r²SCAN+U run on RbFeMo₂O₈ (P3̄m1) finished: V/N = 18 Å³ per atom
r²SCAN0 run on Ba₁₆YZr₇O₃₂ (P4/mmm) finished: V/N = 17 Å³ per atom
r2SCAN meta-GGA run on Ag₂Ga₂TeS₃ (C2) finished: bulk modulus B = 59 GPa
HSE06 hybrid DFT run on SbO(AsO₄) (P2₁2₁2₁) finished: calculated energy band gap = 4.0 eV
a fit to the RPA's screening (on r²SCAN's bands) run on RaLaAlO₄ (P2₁2₁2₁) finished: screening parameter μ = 1.40 Å⁻¹
DFT (PBEsol) run on V₂IrB₂ (031) (Pnnm) finished: surface formation energy = 3.2 J m⁻²
r2SCAN meta-GGA run on AuGeTe (010) (Pmn2₁) (remark: on (010), O next to Te, H to Au) finished: r2SCAN activation energy for dissociation of adsorbed H₂O = 2.09 eV, r2SCAN activation energy for H₂O dissociation from the gas phase = 1.97 eV, dissociative chemisorption energy of H₂O with fragments on neighbouring sites at the r²SCAN level = 1.90 eV, r2SCAN saddle-point energy for H₂O dissociation = 1.97 eV
r2SCAN meta-GGA run on Fe₃Co₂Ga₃ (011̄5) (R3m) finished: surface formation energy = 1.6 J m⁻²
r2SCAN meta-GGA run on Ca₂₃Hf₄SnO₃₂ (011) (Amm2) finished: surface formation energy = 0.7 J m⁻²
HSE06 hybrid DFT run on LaSnSbO₆ (P312) finished: calculated Eg^dir = 5.18 eV
r²SCAN+rVV10 run on Ag₈Hg₃Sn₄NbSe₁₆ (1̄22) (P1) finished: surface formation energy = 0.3 J m⁻²
r²SCAN+rVV10 run on BiCuOTe (P4/nmm) finished: net magnetization = 0.0 μB per atom
HSE06 hybrid DFT run on Cu₂CdSnTe₂Se₂ (Fmm2) finished: calculated energy band gap = 0.5 eV
r²SCAN+rVV10 run on Bi₂Ta₃S₆ (0001) (P6₃/mcm) finished: surface formation energy = 0.5 J m⁻²
r²SCAN+rVV10 run on CaLa2B2N4 (Immm) finished: net magnetization = 0.0 μB per atom
r2SCAN meta-GGA run on TmBiO₃ (112̄0) (R3c) (remark: perhaps lowered by a distortion) finished: surface formation energy = 1.0 J m⁻²